## single V atom on unsupported single-vacancy (SV) graphene, one C removed and the 3 vacancy-edge atoms exchanged for N, where it lands, in a periodic sheet of 71 atoms
r2SCAN+rVV10 results
Φ (atom side): 3.31 eV

## adsorbed CH₃C on the (211) surface of rhodium, 1.07 nm² cell
rev-vdW-DF2 results
remark: a forced packing, past saturation
electron work function at a surface coverage of 12.2 nm⁻²: 2.89 eV
layer-averaged Bader charge of the adsorbates at a surface density of 12.2 nm⁻²: -0.25 e

## Cu (space group Fm-3m), free-standing 0.63 nm diameter [110] nanowire, 7 atoms per repeat
r2SCAN results
remark: this method missed its lab check on elements' work functions
work function: 4.47 eV

## Al3Sc (space group Pm-3m), free-standing 0.71 nm thick (111) film, 3 atomic layers, with 3.5 O atoms/nm² adsorbed in an ordered layer on the top face
RPBE on rescaled r2SCAN geometries results
remark: this method missed its lab check on elements' work functions
electron work function W, mean of the top and bottom sides: 4.13 eV